Calculated properties

[r2SCAN] NbNi2Ga (P4/mmm, #123): DOS within ~0.2 eV of EF = 0.651 states/eV per atom, average Fermi velocity = 4.693 10⁵ m/s, orientationally averaged unscreened plasma frequency = 6.112 eV, ab-plane unscreened plasma frequency = 6.490 eV, unscreened plasma frequency along c = 5.276 eV, direction-averaged ρλ = 7.542 10⁻¹⁶ Ω m²
[LDA] AuAg (R-3m, #166): DOS within ~0.2 eV of EF = 0.269 states/eV per atom, average Fermi velocity = 13.50 10⁵ m/s
[r2SCAN] NbS2 (niobium disulfide) (R-3m, #166), ε_biax = -1.5% in the (0001) plane: DOS within ~0.2 eV of EF = 0.558 states/eV per atom, average Fermi velocity = 4.653 10⁵ m/s
[PBEsol] Cd3Sb2 (P-3m1, #164), keeping the In3Sb2 lattice: DOS within ~0.2 eV of EF = 0.498 states/eV per atom, orientationally averaged unscreened plasma frequency = 3.824 eV, ab-plane unscreened plasma frequency = 3.918 eV, unscreened plasma frequency along c = 3.629 eV, direction-averaged ρλ = 20.77 10⁻¹⁶ Ω m², ρ0λ within the basal plane = 19.88 10⁻¹⁶ Ω m²